## Al3Hf3Ir2Rh (P-62m)
DFT (r2SCAN) results
total magnetic moment per atom: 0.00 μB/atom